compound; symmetry; case; method; remark; result
a free-standing (100) film of 6 cation layers cut from non-polar orthorhombic (Pbcn) HfO2; -; indexed on a 4.9 × 5.7 × 5.2 Å cell, at -1.5% biaxial strain, bare; PBEsol on r²SCAN+rVV10 geometries; not checked against measurements; "surface energy per unit area (mean of both faces, relative to the equally strained crystal) 2.1 J m⁻²; energy with respect to strain-free monoclinic bulk (P21/c) 759.2 meV per cation; ΔE_bulk of the parent crystal at the same strain vs. the strain-free m-phase (P21/c) 141.8 meV per cation; size of the vacuum-level shift from one face to the other 0.00 eV"
a free-standing (101) film of 5 cation layers cut from tetragonal (P42/nmc) Hf0.5Zr0.5O2; -; indexed on a 3.6 × 3.6 × 5.2 Å cell, Hf and Zr in alternate planes, with 3 H2O taken up on each face per 45 Å² cell; r²SCAN on r²SCAN+rVV10 geometries; "the same calculation in r2SCAN+rVV10 missed its lab check; it may have no barrier to the lower form; only metastable"; "surface energy per unit area (mean of both faces, relative to the crystal and free H2O at 0 K) -0.1 J m⁻²; binding energy per adsorbed H2O relative to the pristine film (negative for favorable binding) -1.250 eV"
unsupported (110) nanosheet comprising 7 cationic layers of orthorhombic Pca21-ZrO2; -; bulk polarization along c, pristine surfaces; r²SCAN+rVV10; not checked against measurements; "surface energy per unit area (mean of both faces) 2.0 J m⁻²; energy with respect to the bulk monoclinic (P21/c) phase 683.8 meV per cation; bulk energy difference ΔE, parent phase minus monoclinic (P21/c) phase 34.8 meV per cation; size of the vacuum-level shift from one face to the other 0.15 eV"
Rh2Si; Pnma; (101) surface, outer planes as cut: Si/Rh/Rh/Si at depths of 0.0/0.4/1.2/1.5 Å, axes: 5.5 × 3.9 × 7.4 Å; RPBE//rev-vdW-DF2; not checked against measurements; surface energy per unit area (at mid-range chemical potentials) 1.9 J m⁻²
12-cation-layer unsupported (110) slab of anatase TiO2 (space group I41/amd); -; without adsorbed species; HSE06 on r²SCAN+rVV10 geometries; not checked against measurements; "surface energy per unit area (mean of both faces) 1.2 J m⁻²; size of the vacuum-level shift from one face to the other 0.01 eV"
vanadium trialuminide (VAl3); #139; (101) slab, outer planes as cut: Al/Al/Al/V at depths of 0.0/0.9/1.7/2.6 Å, axes: 3.8 × 3.8 × 8.3 Å; RPBE//rev-vdW-DF2; not checked against measurements; surface energy per unit area (at mid-range chemical potentials) 1.6 J m⁻²
nickel monoaluminide (NiAl); #221; (100) crystal face, with Al as the outermost atomic layer,, reconstruction not included; r²SCAN+rVV10 on rescaled PBEsol geometries; not checked against measurements; surface energy per unit area (chemical potentials midway between the pure elements' limits) 2.4 J m⁻²
free-standing (110) film of 16 cation layers cut from zinc blende (F-43m) GaN; -; indices defined for lattice constants 4.5, 4.5, 4.5 Å, nothing adsorbed; r²SCAN on r²SCAN+rVV10 geometries; not checked against measurements; "surface energy per unit area (mean of both faces) 2.0 J m⁻²; energy relative to bulk wurtzite (P63mc) 240.6 meV per cation; energy of the crystal that it was cut from relative to the bulk wurtzite (P63mc) phase 13.8 meV per cation; size of the vacuum-level shift from one face to the other 0.00 eV"
(201)-oriented CuAl surface; #12; outer planes as cut: AlCu/Al/Al/Al2Cu at depths of 0.0/0.1/0.8/1.6 Å, axes: 12.1 × 4.1 × 6.9 Å; RPBE//rev-vdW-DF2; not checked against measurements; surface energy per unit area (at mid-range chemical potentials) 1.5 J m⁻²
freestanding (210)-oriented film of rocksalt MgO (Fm-3m, 11 cation layers thick); -; without adsorbed species; r²SCAN on r²SCAN+rVV10 geometries; not checked against measurements; "surface energy per unit area (mean of both faces) 1.9 J m⁻²; energy relative to the bulk rock salt (Fm-3m) phase 415.6 meV per cation; size of the vacuum-level shift from one face to the other 0.00 eV"
a free-standing (111) film of 5 cation layers cut from cubic (fluorite, Fm-3m) CeO2; -; with 1 × (O replaced by 2 F) on each face per 51 Å² cell; LDA on r²SCAN+rVV10 geometries; not checked against measurements; "surface energy per unit area (mean of both faces, relative to the crystal and free HF and H2O at 0 K) 0.5 J m⁻²; energy relative to the bulk cubic (fluorite, Fm-3m) phase and free HF and H2O at 0 K 151.5 meV per cation; reaction energy relative to the bare film per O replaced by 2 F, consuming HF and releasing H2O (negative if favorable) -1.730 eV; size of the vacuum-level shift from one face to the other 0.00 eV"
free-standing β-Ga2O3 (100) slab (C2/m phase) with 6 cation layers; -; 12.2 × 3.0 × 5.8 Å cell setting, 2×1 lateral supercell, uptake of 1 NH3 per 35 Å² of each surface; r²SCAN+rVV10; not checked against measurements; "surface energy per unit area (mean of both faces, relative to the crystal and free NH3 at 0 K) 0.5 J m⁻²; energy relative to the bulk β (C2/m) phase and free NH3 at 0 K 83.1 meV per cation; binding energy per adsorbed NH3 relative to the pristine film (negative for favorable binding) -0.964 eV"
copper (Cu); #225; (7 -1 1) face, stepped surface with (100) terraces, unreconstructed; LDA on rescaled PBEsol geometries; not checked against measurements; surface energy per unit area 2.1 J m⁻²
nickel monosilicide (NiSi); #62; (201) slab, outer planes as cut: Si/Si/Ni/Si at depths of 0.0/0.3/0.6/0.8 Å, axes: 5.2 × 3.4 × 5.6 Å; rev-vdW-DF2; not checked against measurements; "surface energy per unit area (at mid-range chemical potentials) 2.1 J m⁻²; surface energy per unit area (Si-poor limit) 2.2 J m⁻²; surface energy per unit area (Si-rich limit) 2.1 J m⁻²"
a free-standing (11-20) film of 6 cation layers cut from α (corundum, R-3c) Al2O3; -; indexed on a 4.8 × 4.8 × 13.0 Å cell, with 1 NH3 taken up on each face per 36 Å² cell; one-shot HSE06 on r²SCAN+rVV10 orbitals and geometries; not checked against measurements; "surface energy per unit area (mean of both faces, relative to the crystal and free NH3 at 0 K) 1.3 J m⁻²; formation energy from bulk corundum (α, R-3c) and free NH3 molecules at 0 K 244.7 meV per cation; binding energy per adsorbed NH3 relative to the pristine film (negative for favorable binding) -1.781 eV"